Calculated properties

Calculations on Pt-site Mg (MgPt) in platinum boride Pt<sub>2</sub>B in P6<sub>3</sub>/mmc, #194 (1 in 16) with optB88-vdW (remark: doubtful: it includes the strain energy of another functional's geometry) yield a substitutional energy of -1.39 eV.
Calculations on the (0001) face of VPd<sub>3</sub> intermetallic in P6<sub>3</sub>/mmc, #194 (6.6 Å film) with HISS yield a calculated band-gap energy of 0.00 eV.
Calculations on the (100) face of titanium rhodium silicide TiRh<sub>2</sub>Si in I4/mmm, #139 (3.9 Å film) with r2SCAN meta-GGA yield a surface energy of 2.19 J m-2.
Calculations on Ba1 Ge6 Mg1 N6 O6 Pb1 in R3, #146 with DFT (PBEsol) yield a directionally averaged hole effective mass (harmonic mean) of 2.316 m0 and a mixing energy relative to Ba<sub>2</sub>MgN<sub>6</sub>Ge<sub>6</sub>O<sub>6</sub> and Pb<sub>2</sub>MgN<sub>6</sub>Ge<sub>6</sub>O<sub>6</sub> in the R-3 structure of 2.647 meV atom⁻¹.
Calculations on the (11-20) face of gadolinium thallium selenide GdTlSe<sub>2</sub> in R-3m, #166 (4.1 Å film) with DFT (PBEsol) yield an electron affinity (EA) of 3.83 eV.
With HISS, we obtain for the (11-20) face of strontium tin telluride SrSn<sub>2</sub>Te<sub>3</sub> in P-3m1, #164 (11.3 Å film) (remark: doubtful: it includes the strain energy of another functional's geometry) a surface energy of 0.41 J m-2.
With HSEsol, we obtain for the zirconium indium telluride ZrInTe in P4/nmm, #129 an electronic DOS in a window of about ±0.4 eV centered on the Fermi energy of 0.405 states/eV per atom.
Calculations on Ag<sub>5</sub>Al intermetallic in P-3m1, #164 with rev-vdW-DF2 (remark: doubtful: it includes the strain energy of another functional's geometry) yield an E<sub>f</sub> of -0.02 eV atom⁻¹.
With HSE06 hybrid DFT, we obtain for Au2 Bi2 In1 Sb1(11-20) in R3m, #160 (7.1 Å film) a calculated band-gap energy of 0.00 eV.
With DFT-LDA, we obtain for As-site Sb (SbAs) in chalcopyrite ZnSiAs<sub>2</sub> in I-42d, #122 (1 in 16) (remark: doubtful: it includes the strain energy of another functional's geometry) a substitutional energy of 0.69 eV.
Calculations on Cd8SeSTe6 in Pm with PBEsol+D3(BJ) yield a calculated band-gap energy of 0.36 eV.
With r2SCAN+D3(BJ), we obtain for an ultrathin sheet of Br1 Sb1 Te1 in P3m1, #156 (3 layers) (remark: doubtful) a WF of 6.45 eV.
Calculations on a (11-20) film of Y2PtTe (about 12 Å thick (on the ordered crystal's own axes), with Pd for the outermost Pt) with HSE06 hybrid DFT (remark: doubtful: the average over energy may be far from the value at the Fermi level itself, and can even change the other way) yield an electronic DOS in a window of about ±0.2 eV centered on the Fermi energy of 0.262 states/eV per atom.
With DFT (PBEsol), we obtain for the (100) face of TaV<sub>2</sub>Co<sub>5</sub> intermetallic in I4/mmm, #139 (5.4 Å film) an electronic DOS in a window of about ±0.2 eV centered on the Fermi energy of 1.375 states/eV per atom, a spin polarization near the Fermi level of -21.89 % and a maximum atom-resolved spin moment of 1.216 Bohr magnetons.
Calculations on Ga3B15P17O in P31m with HSE06 hybrid DFT yield an electronic DOS in a window of about ±0.4 eV centered on the Fermi energy of 0.034 states/eV per atom.
With r2SCAN meta-GGA, we obtain for the (11-20) face of IrCo<sub>4</sub>Ni<sub>2</sub> intermetallic in R3m, #160 (5.1 Å film) a WF of 4.50 eV.
Calculations on the (001) surface of EuMoO4 in I41/a (5.8 Å film) with r2SCAN+SOC yield a maximum atom-resolved spin moment of 6.414 Bohr magnetons and a maximum on-site orbital magnetic moment (absolute value) of 0.294 Bohr magnetons.
Calculations on Cs2SrCdAs2 in P-4m2 with PBEsol+D3 yield a V/N of 33.4 A^3/atom.
Calculations on a neutral O interstitial in NbWCo4 in P-3m1 (36-atom cell) with r2SCAN+rVV10 yield an electronic DOS in a window of about ±0.4 eV centered on the Fermi energy of 1.274 states/eV per atom.
Calculations on LiCd2GaSe4 in I-42m with TASK yield an average electron effective mass of 0.23 m0.
With PET-MAD-S 1.6 (machine-learned potential), we obtain for RuPtZnAl intermetallic in F-43m, #216 an E<sub>f</sub> of -0.68 eV atom⁻¹.
Calculations on Br substituting for I (2-fold site) in a sheet of ScOI (25% Br) with TASK (remark: doubtful) yield an electron affinity (EA) of 3.42 eV.
With optB86b-vdW, we obtain for a neutral Al-on-W antisite defect (AlW) (14-fold site) in Nb<sub>5</sub>W<sub>4</sub>Al intermetallic in P4/mmm, #123 (40-atom cell) an electronic DOS in a window of about ±0.4 eV centered on the Fermi energy of 0.680 states/eV per atom.
Calculations on Ag-site Pd (PdAg) in Y<sub>4</sub>AgIn intermetallic in P4/mmm, #123 (1 in 4) with MS-PBEl (remark: doubtful: it includes the strain energy of another functional's geometry) yield a substitutional energy of -0.94 eV.
With HSE06+D3, we obtain for Cl1 H2 I3 Y2 in P3m1, #156 a calculated max. energy gap near E<sub>F</sub> of 3.973 eV and a calculated energy of the lowest unoccupied state relative to the highest occupied state of 3.973 eV.
With HSE06 hybrid DFT, we obtain for NiGa2O4 in I41/amd a maximum atom-resolved spin moment of 1.753 Bohr magnetons.
Calculations on a (001) film of Nb2Ru (about 10 Å thick, with V for the outermost Nb) with DFT-LDA yield an electronic DOS in a window of about ±0.2 eV centered on the Fermi energy of 1.395 states/eV per atom, a spin polarization near the Fermi level of 13.90 % and a maximum atom-resolved spin moment of 1.565 Bohr magnetons.
With HSE06 hybrid DFT, we obtain for Bi1 P1 S2 Y2 in P-4m2, #115 a calculated band-gap energy of 0.00 eV.
Calculations on Fe<sub>2</sub>PtNi intermetallic in I-4m2, #119 with DFT (PBEsol) yield a net magnetization of 1.63 μB/atom.
With MACE-MPA-0 (machine-learned potential), we obtain for Te-site Br (BrTe) (next to 1 Mo and 2 Nb) in Mo3 Nb1 Se6 Te2 in P1, #1 (1 in 4) (remark: doubtful: it includes the strain energy of another functional's geometry) a substitutional energy of -0.61 eV.
Calculations on a neutral Al vacancy (VAl) (site 2 of 4) in TiCoAl<sub>4</sub> intermetallic in Amm2, #38 (36-atom cell, from the pure elements) with r2SCAN+rVV10 yield a formation energy of 1.82 eV.
Calculations on Hf2Ir2Co2InGa in P-4m2 with r2SCAN meta-GGA yield an electronic DOS in a window of about ±0.4 eV centered on the Fermi energy of 0.300 states/eV per atom, a spin polarization near the Fermi level of 71.38 % and a maximum atom-resolved spin moment of 1.329 Bohr magnetons.